1. Ge2 Mg1 Se5 (Cmcm): r2SCAN+rVV10 E_form -0.56 eV atom⁻¹
2. Al1 Nb3 O6 (R3m): r2SCAN density 5.61 g/cm3, formation energy ΔE_cp relative to the most competing phases 73 meV atom⁻¹, cohesive energy E_c 6.69 eV atom⁻¹, N(E_F) 0.18 per eV per atom
3. Co1 Pd11 Sc1 Ti3 (Amm2), double counting: fixed, bands: pbesol, kelvin: 300: PBEsol+DMFT at 300 K with a fixed double counting, paramagnetic DMFT gap in the paramagnetic phase 0.0 eV, DMFT mass renormalization 2.37, Sommerfeld coefficient γ per formula unit from DMFT 64.8 mJ/(mol K²), largest long-lived local moment of the paramagnet along a single axis from dynamical mean-field theory 0.92 Bohr magnetons, largest instantaneous local magnetic moment along one axis from DMFT 1.64 Bohr magnetons
4. calcium carbonate (R3m): HSE06 calculated E_g^dir 6.45 eV
5. Co1 Fe1 Nb2 (C2/m): r2SCAN (remark: the magnetic order is undecided) maximum local magnetic moment 2.77 Bohr magnetons, volume magnetization μ_0M 0.43 T, magnitude of the spin polarisation of the Fermi-level density of states 17 %, energy by which FM order is favored over the best competing order -5 meV per magnetic atom
6. Au1 Co1 Cu2 Ge1 Re1 (Cm): r2SCAN E_form 0.02 eV atom⁻¹
7. zirconium digermanide (Cmcm): r2SCAN E_form -0.62 eV atom⁻¹
8. Li4Ni3Pd3Nb2O16 (P1): r2SCAN+DMFT at 600 K, paramagnetic largest instantaneous local magnetic moment along one axis from DMFT 1.90 Bohr magnetons, largest long-lived local moment of the paramagnet along a single axis from dynamical mean-field theory 1.86 Bohr magnetons, calculated energy gap of the paramagnetic state from dynamical mean-field theory 1.7 eV